Calculated properties

According to r²SCAN and r²SCAN+rVV10, Al2 Mg1 Se3 Te1 (No. 1) has a maximum Pockels coefficient r_max of 2.85 pm/V, a largest EO figure of merit n³r of 35.8 pm/V and a maximum electro-optic figure of merit n³r/ε (ε along the field) of 4.55 pm/V.
At the r²SCAN+U level, Li2VF6 (P42/mnm) shows a specific heat c_v at 298 K of 1.01 J g⁻¹ K⁻¹.
According to PBEsol + spin-orbit coupling, Ge1 Ir2 Mg4 Si1 (No. 187) has a ħΩ_p of 4.8 eV, a root-mean-square Fermi velocity of 0.76 ×10⁶ m/s, an electronic density of states N(E_F) for both spin directions of 0.26 per eV per atom, an electron–phonon coupling constant λ of 0.26, a transport electron-phonon coupling constant of 0.28 and a phonon energy at which the cumulative transport electron-phonon coupling reaches half its total of 15 meV.
At the DFT-r2SCAN level, BaCaTi2O6 (Amm2) shows an average longitudinal optical (LO) phonon energy of 79 meV.